First-principles data

LaClBrI (space group R3m) by rVV10 -> energy of formation -2.16 eV per atom
FrFeF6 (space group R-3m) by r²SCAN -> energy of formation -2.38 eV per atom
Al4N3As (space group Pmm2) by GGA-PBEsol -> energy of formation -0.98 eV per atom
InBAl3N5 (space group R3m, rhombohedral) by LDA (remark: doubtful: it includes the strain energy of another functional's geometry) -> energy of formation -1.07 eV per atom
BiAsSeTe2 (space group R-3m, rhombohedral) by r2SCAN+rVV10 -> energy of formation -0.17 eV per atom
Zr2NbN3 (space group Immm, orthorhombic) by GGA-PBEsol -> energy of formation -1.68 eV per atom
TiNiCuAl (space group F-43m, cubic) by r²SCAN -> energy of formation -0.51 eV per atom
Ta2MoSi6 (space group C222, orthorhombic) by SCAN (remark: doubtful: it includes the strain energy of another functional's geometry) -> energy of formation -0.40 eV per atom
TaIr5 (space group C2/m, monoclinic) by MACE-MPA-0 (machine-learned potential) -> energy of formation -0.36 eV per atom
Al2TeSeAt2 (space group P-1, triclinic) by r2SCAN+D3(BJ) -> energy of formation -0.77 eV per atom
Ta10VMo (space group I4/mmm) by MACE-MPA-0 (machine-learned potential) -> energy of formation -0.02 eV per atom
Mg6In2O (space group P4/mmm, tetragonal) by r²SCAN -> energy of formation -0.62 eV per atom
NaNbO3 (space group P4mm, tetragonal) by r²SCAN -> energy of formation -2.72 eV per atom [lab value: NaNbO3 (orthorhombic, Pbcm): formation enthalpy = -1287 kJ/mol (298 K)]
Ba2CuPtGe6 (space group Amm2, orthorhombic) by rev-vdW-DF2 -> energy of formation -0.50 eV per atom
CaMg2Ni2 (space group I4/mmm) by MACE-MPA-0 (machine-learned potential) -> energy of formation -0.10 eV per atom
CrRh5 (space group Cmmm, orthorhombic) by AM05 (remark: doubtful: it includes the strain energy of another functional's geometry) -> energy of formation -0.08 eV per atom
In2Al3GaP6 (space group P1, triclinic) by r²SCAN -> energy of formation -0.58 eV per atom
MgAg2Zn (space group P4/mmm, tetragonal) by HSE (remark: doubtful: it includes the strain energy of another functional's geometry) -> energy of formation -0.14 eV per atom
Rb2CaCl2I2 (space group I4/mmm) by r²SCAN -> energy of formation -2.25 eV per atom
Cs2KCoH6 (space group Fm-3m) by MACE-MPA-0 (machine-learned potential) -> energy of formation -0.22 eV per atom
Sc2In2AlN5 (space group R3m, rhombohedral) by MACE-MPA-0 (machine-learned potential) -> energy of formation -0.86 eV per atom
Ba2La2Ag2SeS5 (space group Cm, monoclinic) by r²SCAN -> energy of formation -1.90 eV per atom
SrGaB2O6 (space group R-3) by HSE -> energy of formation -2.24 eV per atom
HfZrSnS6 (space group P312, trigonal) by LDA (remark: doubtful: it includes the strain energy of another functional's geometry) -> energy of formation -1.23 eV per atom
VRh7 (space group Fm-3m, cubic) by r²SCAN -> energy of formation -0.20 eV per atom
Hf2TiSnSe8 (space group C2/m, monoclinic) by PET-OMAD-S (machine-learned potential) (remark: doubtful: it includes the strain energy of another functional's geometry) -> energy of formation -1.00 eV per atom
CaBiO2I (space group Cmcm, orthorhombic) by r²SCAN -> energy of formation -2.05 eV per atom
YZnNiPb2 (space group I-4m2, tetragonal) by HSE -> energy of formation -0.14 eV per atom
Sc3InY2N6 (space group Pmmm, orthorhombic) by PET-MAD-S 1.6 (machine-learned potential) -> energy of formation -1.71 eV per atom
CaB2SiO6 (space group R-3, rhombohedral) by vdW-DF2 (remark: doubtful: it includes the strain energy of another functional's geometry) -> energy of formation -2.87 eV per atom
TiPd3Zn2 (space group P4/mmm, tetragonal) by optB86b-vdW (remark: doubtful: it includes the strain energy of another functional's geometry) -> energy of formation -0.57 eV per atom
Ti3Pt (space group Pm-3n, cubic) by SevenNet-0 (machine-learned potential) -> energy of formation -0.67 eV per atom